Calculations on YbCmTe3 (Cmcm) with r2SCAN+rVV10 yield a DFT+SOC formation energy of -1.489 eV per atom and a total DOS at the Fermi energy calculated with SOC of 1.05 per eV per atom.
With DFT (r2SCAN), we obtain for PaCm4O10 (I4/mmm) a DFT+SOC formation energy of -3.403 eV per atom and a total DOS at the Fermi energy calculated with SOC of 0.39 per eV per atom.